| Formula | Space group | Functional | Magnetic moment [μB per atom] |
|---|---|---|---|
| Ba1 O5 Zn4 | Amm2 | r²SCAN | 0.00 |